r2SCAN gives AlGaCo$_2$Fe$_2$V$_2$ (P-4m2) a partial DOS of V 3d states at E$_F$ per eV and V atom of 0.42, a partial DOS of Fe 3d states at E$_F$ per eV and Fe atom of 0.36, a partial DOS of Co 3d states at E$_F$ per eV and Co atom of 0.40, a partial DOS of Ga 4s states at E$_F$ per eV and Ga atom of 0.008, a partial DOS of Ga 4p states at E$_F$ per eV and Ga atom of 0.12 and a partial DOS of Al 3p states at E$_F$ per eV and Al atom of 0.13.
r2SCAN gives Pd$_2$Ni$_5$Co (Immm) a partial DOS of Co 3d states at E$_F$ per eV and Co atom of 0.93, a partial DOS of Ni 3d states at E$_F$ per eV and Ni atom of 0.85 and a partial DOS of Pd 4d states at E$_F$ per eV and Pd atom of 0.52.